First-principles data

Al$_4$AgCoRu$_3$ (Fmm2)
functional: SOGGA11
remark: doubtful: the average over energy may be far from the value at the Fermi level itself, and can even change the other way
density of states within about 0.2 eV of the Fermi level: 0.794 states/eV per atom

IrSr$_6$O (P$\bar{3}$1m), under uniaxial strain of -0.8% in the [0001] direction
functional: HSE06
density of states within about 0.2 eV of the Fermi level: 0.552 states/eV per atom
energy relative to the unstrained cell: 0.460 meV/atom
uniaxial stress, positive in tension: -0.494 GPa

Au$_4$Zr (I4/m), biaxial ε$_∥$ = -1%, (001) plane
functional: PBEsol
density of states within about 0.2 eV of the Fermi level: 0.393 states/eV per atom
energy relative to the unstrained cell: 1.074 meV/atom
mean in-plane stress, positive in tension: -0.903 GPa

Ir$_2$Pd$_3$RuSi$_3$ (Amm2)
functional: BEEF-vdW
density of states within about 0.2 eV of the Fermi level: 0.616 states/eV per atom

AlAuV$_4$C$_2$ (P$\bar{6}$m2)
functional: AM05
density of states within about 0.2 eV of the Fermi level: 0.494 states/eV per atom

Ta$_2$NiSe$_6$ (C2/m), at 1 GPa
functional: HSE06
density of states within about 0.2 eV of the Fermi level: 0.140 states/eV per atom

RuMo$_2$ (P$\bar{3}$m1)
functional: HSE06
density of states within about 0.2 eV of the Fermi level: 0.857 states/eV per atom

Rh, under uniaxial strain of +1% in the [110] direction
functional: HSE06
density of states within about 0.2 eV of the Fermi level: 0.901 states/eV per atom
mean Fermi velocity: 7.891 10⁵ m/s

Mo$_2$Sr$_2$CP$_2$ (C2/m), biaxial ε$_∥$ = -1%, (100) plane
functional: r²SCAN
density of states within about 0.2 eV of the Fermi level: 0.625 states/eV per atom
energy relative to the unstrained cell: 1.654 meV/atom
mean in-plane stress, positive in tension: -1.261 GPa

NbTaHf$_5$C$_3$ (P3m1)
functional: HSE12
density of states within about 0.2 eV of the Fermi level: 0.289 states/eV per atom

Zr4NbN4 (I4/m)
functional: r²SCAN+SOC
density of states within about 0.2 eV of the Fermi level: 0.319 states/eV per atom

VMoS2Se2 (R3m), -1.6% biaxial strain in the (0001) plane
functional: r²SCAN+D3(BJ)
density of states within about 0.2 eV of the Fermi level: 0.135 states/eV per atom
spin polarisation near the Fermi level: -61.12 %
largest spin moment on one atom: 0.983 μB
energy relative to the unstrained cell: 7.419 meV/atom
mean in-plane stress, positive in tension: -3.940 GPa

IrCr$_3$N (Pm$\bar{3}$m)
functional: r²SCAN
density of states within about 0.2 eV of the Fermi level: 0.917 states/eV per atom
spin polarisation near the Fermi level: 61.16 %
largest spin moment on one atom: 1.920 μB

ordered Ga$_2$SSe$_{1.5}$Te$_{0.5}$ (Pm)
functional: mTASK
density of states within about 0.2 eV of the Fermi level: 0.098 states/eV per atom

Al$_3$PtCo$_4$ (P4mm)
functional: WC
density of states within about 0.2 eV of the Fermi level: 0.577 states/eV per atom
spin polarisation near the Fermi level: -27.57 %
largest spin moment on one atom: 1.770 μB

Ta8Sb (I4/mmm)
functional: r²SCAN+SOC
density of states within about 0.2 eV of the Fermi level: 0.942 states/eV per atom